First-principles data

With transition-state theory on HSE06-D3(BJ)//r2SCAN+rVV10 with a CCSD(T) cluster correction, we obtain for the etch step (*NH)(*O)2SiF + HF(g) → (*NH)(*O)SiF2 + *OH (HF breaking the Si-O back bond; NH in place of one of the site's O neighbours) on α-cristobalite SiO2(101) surface with 4.9 single silanols/nm² (1.63 nm² surface cell) (remark: r2SCAN+rVV10 missed its lab check on barriers) a base-10 logarithm of the reaction rate in s⁻¹ per unoccupied site, starting from the gaseous reactant at 1 Torr and 25 °C of -15.8, a base-10 logarithm of the reaction rate in s⁻¹ per unoccupied site, starting from the gaseous reactant at 1 Torr and 250 °C of -8.1, a base-10 logarithm of the reaction rate in s⁻¹ per unoccupied site, starting from the gaseous reactant at 1 Torr and 600 °C of -3.9, a log10(k/s⁻¹) for barrier crossing from the adsorbed state at 25 °C of -15.5, a log10(k/s⁻¹) for barrier crossing from the adsorbed state at 250 °C of -3.7 and a log10(k/s⁻¹) for barrier crossing from the adsorbed state at 600 °C of 2.6.
With transition-state theory on ωB97M-V//r2SCAN+rVV10 with a CCSD(T) cluster correction, we obtain for the reaction AsH3(g) + H* → AsH2* + H2(g) (exchange with a surface group; the two bonds swap partners) at a surface Si atom that is rebonded to a step on H-covered Si(001)-2×1 with rebonded SB steps (4.73 nm² cell) (remark: not checked against measurements; a lower path may exist) a log₁₀ of the rate of crossing the barrier from the gas, per free site, in s⁻¹, at p = 1 Torr and T = 400 °C of -13.5, a log₁₀ of the rate of crossing the barrier from the gas, per free site, in s⁻¹, at p = 1 Torr and T = 600 °C of -9.6, a log₁₀ of the rate of crossing the barrier from the gas, per free site, in s⁻¹, at p = 1 Torr and T = 800 °C of -7.2, a log₁₀ of the rate of crossing the barrier from the gas, per free site, in s⁻¹, at p = 1 Torr and T = 1000 °C of -5.4, a log10(k/s⁻¹) from the adsorbed state at 400 °C of -6.4 and a log10(k/s⁻¹) from the adsorbed state at 600 °C of -2.2.
With transition-state theory on r2SCAN+rVV10, we obtain for the etch step (*Ge)Si(OH)3 + H2O(g) → *GeH + Si(OH)4(g) (H2O breaking the last Si-Ge back bond; once the site has reacted with 2 H2O) on Si0.5Ge0.5(100)-(2×1), with one H on each dimer atom (at the Si that starts bonded to O at 1.63, O at 1.64, O at 1.64 and Ge at 2.39 Å, whose 2.39 Å bond breaks, 1.22 nm² cell) (remark: this method missed its lab check on barriers; one random arrangement of the alloy) a base-10 logarithm of the reaction rate in s⁻¹ per unoccupied site, starting from the gaseous reactant at 1 Torr and 25 °C of -10.9, a base-10 logarithm of the reaction rate in s⁻¹ per unoccupied site, starting from the gaseous reactant at 1 Torr and 250 °C of -5.6, a base-10 logarithm of the reaction rate in s⁻¹ per unoccupied site, starting from the gaseous reactant at 1 Torr and 600 °C of -2.7, a log10(k/s⁻¹) for barrier crossing from the adsorbed state at 25 °C of -7.8, a log10(k/s⁻¹) for barrier crossing from the adsorbed state at 250 °C of 0.5 and a log10(k/s⁻¹) for barrier crossing from the adsorbed state at 600 °C of 4.8.
With transition-state theory on rev-vdW-DF2//r2SCAN+rVV10, we obtain for the reaction N-H* + HfI4 → N-HfI3* + HI (first ligand exchange) on β-phase Si3N4(0001) with surface group densities of 6.0 nm⁻² (NH2) and 6.0 nm⁻² (NH) (1.50 nm² surface cell) (remark: r2SCAN+rVV10 missed its lab check on barriers; a lower path may exist; the products lie above the transition state) a log₁₀ of the rate of crossing the barrier from the gas, per free site, in s⁻¹, at p = 1 Torr and T = 200 °C of 3.6, a log₁₀ of the rate of crossing the barrier from the gas, per free site, in s⁻¹, at p = 1 Torr and T = 300 °C of 2.7 and a log₁₀ of the rate of crossing the barrier from the gas, per free site, in s⁻¹, at p = 1 Torr and T = 400 °C of 2.1.
Calculations on the reaction NH3(g) + H* → NH2* + H2(g) (exchange with a surface group; the two bonds swap partners) at a surface Si atom at a step's edge on H-terminated 4H-SiC(000-1) with bilayer steps (2.62 nm² surface cell) with transition-state theory on rev-vdW-DF2//r2SCAN+rVV10 (remark: not checked against measurements) yield a log₁₀ of the rate of crossing the barrier from the gas, per free site, in s⁻¹, at p = 1 Torr and T = 1100 °C of -4.4, a log₁₀ of the rate of crossing the barrier from the gas, per free site, in s⁻¹, at p = 1 Torr and T = 1350 °C of -3.0 and a log₁₀ of the rate of crossing the barrier from the gas, per free site, in s⁻¹, at p = 1 Torr and T = 1600 °C of -2.0.
With transition-state theory on HSE06-D3(BJ)//r2SCAN+rVV10, we obtain for the reaction Si2H6(g) → SiH3* + SiH3* (dissociative adsorption; the two halves go to facing atoms of two dimer rows) at whichever two nearby dimer atoms give the lowest path (bare Ge and bare Ge) on clean Ge(001)-2×1, strained by +1.5% in its plane (2.64 nm² cell) (remark: r2SCAN+rVV10 missed its lab check on barriers; a lower path may exist) a log₁₀ of the rate of crossing the barrier from the gas, per free site, in s⁻¹, at p = 1 Torr and T = 300 °C of -1.8, a log₁₀ of the rate of crossing the barrier from the gas, per free site, in s⁻¹, at p = 1 Torr and T = 400 °C of -1.4, a log₁₀ of the rate of crossing the barrier from the gas, per free site, in s⁻¹, at p = 1 Torr and T = 500 °C of -1.0, a log10(k/s⁻¹) from the adsorbed state at 300 °C of 3.0, a log10(k/s⁻¹) from the adsorbed state at 400 °C of 4.3 and a log10(k/s⁻¹) from the adsorbed state at 500 °C of 5.3.
With transition-state theory on HSE06-D3(BJ)//r2SCAN+rVV10, we obtain for the ligand transfer F* + BCl3 → Cl* + BFCl2, which hands Cl to a top Hf atom (originally bonded to 5 F and 3 O) on HfO2(-111) (monoclinic, fluorinated surface, 18.3 F/nm²) (1.31 nm² surface cell) (remark: r2SCAN+rVV10 missed its lab check on barriers; a lower path may exist; a surface atom is also pulled from its site; the starting site has a lower form; the surface is metastable, as it has a lower form) a log10 of the rate per vacant site in s⁻¹ for barrier crossing from the gas phase, 1 Torr and 150 °C of -3.6, a log10 of the rate per vacant site in s⁻¹ for barrier crossing from the gas phase, 1 Torr and 250 °C of -2.7, a log10 of the rate per vacant site in s⁻¹ for barrier crossing from the gas phase, 1 Torr and 350 °C of -2.0, a log10(k/s⁻¹) from the adsorbed state at 150 °C of 1.8, a log10(k/s⁻¹) from the adsorbed state at 250 °C of 3.7 and a log10(k/s⁻¹) from the adsorbed state at 350 °C of 5.0.